RPBE run on SiO2/Si(110), Si dangling bond (backed by three Si, a centre of the Pb family) near the interface, 0.9 Å into the Si from interface 1, total charge 0, reaction: Si• + NH3 → Si-NH2 + H (remark: one path at one site in one model; the released atom ends up bonded, not free; an end point may not be fully relaxed; the path dips below its start; not checked against measurements) finished: total-energy change from initial to final state = 0.19 eV